Simulation summary

r2SCAN meta-GGA run on tetragonal In1 O8 Pa1 V2 [I-4] finished: volume magnetization μ_0M = 0.17 T
r2SCAN+U+rVV10 run on monoclinic Br4 Cr1 Tl1 [C2/c] finished: volume magnetization μ_0M = 0.19 T
r2SCAN+U+rVV10 run on monoclinic Cl7 Ni1 Rb2 [C2/c] finished: volume magnetization μ_0M = 0.042 T
r2SCAN meta-GGA run on rhombohedral Na3 Pa1 S8 Y3 [R-3m] finished: volume magnetization μ_0M = 0.032 T
r2SCAN meta-GGA run on tetragonal As2 Pd1 U1 [P4/nmm] finished: volume magnetization μ_0M = 0.25 T, spin polarization ratio at the Fermi level = 54 %
r2SCAN+U run on Y2CoPtO6 [P21/c] finished: volume magnetization μ_0M = 0.30 T
r2SCAN meta-GGA run on orthorhombic Rh1 Sc2 Y1 [Pnma] finished: volume magnetization μ_0M = 0.071 T, spin polarization ratio at the Fermi level = -11 %
r2SCAN meta-GGA run on cubic Cr1 Mg6 S8 [Fm-3m] finished: volume magnetization μ_0M = 0.10 T, spin polarization ratio at the Fermi level = 61 %